Q: What does HISS give for an O vacancy with added H near the interface of monoclinic HfO2(001) on amorphous SiO2 (0.6 Å into the amorphous SiO2 from interface 1) (remark: one site in one model; its rebonding leaves an atom further out short of a bond; not checked against measurements)?
A: The binding energy Eb referenced to an isolated H atom, positive for a bound state, with the defect charge unchanged at -1 is 2.80 eV and the binding energy (positive if bound) relative to a free H atom (Fermi level at the CBM of monoclinic HfO2) is 2.80 eV.

Q: What does DFT-r2SCAN give for (V_N + H) near the interface of polar-oriented GaN with overlying Si₃N₄ (6.0 Å from the Si₃N₄/N-face GaN(0001̄) interface (interface 2), on the GaN side) (remark: one site in one model; the passivant doesn't stay bonded at the defect; not checked against measurements)?
A: The Eb vs. free H atom (EF = EV of GaN, positive when bound) is 3.14 eV and the energy released on binding a free H atom with the Fermi level in the middle of the GaN band gap is 1.96 eV.

Q: What does HISS give for C_O + H near the interface of amorphous SiO₂ on amorphous InGaZnO₄ (2.2 Å into the a-InGaZnO₄ from interface 2) (remark: one site in one model; includes a wider rearrangement of the stack; an unsure charge correction; the passivant doesn't stay bonded at the defect; not checked against measurements)?
A: The binding energy Eb referenced to an isolated H atom, positive for a bound state, with the defect charge unchanged at +4 is 1.03 eV, the binding energy of H relative to a free H atom (positive if bound), Fermi level at the VBM of amorphous InGaZnO₄ is 5.69 eV and the H binding energy with EF at midgap of a-InGaZnO₄ (free-atom reference, positive = bound) is 3.91 eV.

Task: estimate the HISS result for an As vacancy with added H near the interface of Al2O3 on As-terminated In0.5Ga0.5As(001) (1.1 Å into the In0.5Ga0.5As from interface 1, the upper As-terminated (001) face of In0.5Ga0.5As against Al2O3) (remark: one site in one model; not checked against measurements).
Answer: binding energy Eb referenced to an isolated H atom, positive for a bound state, with the defect charge unchanged at +2 3.28 eV, binding energy Eb referenced to an isolated H atom, positive for a bound state, with the defect charge unchanged at +1 2.43 eV, Eb vs. free H atom (EF = EV of In₀.₅Ga₀.₅As, positive when bound) 2.61 eV, energy released on binding a free H atom with the Fermi level in the middle of the In₀.₅Ga₀.₅As band gap 2.97 eV and H binding energy relative to the gas-phase atom (positive when bound, electron chemical potential at the In₀.₅Ga₀.₅As CBM) 2.55 eV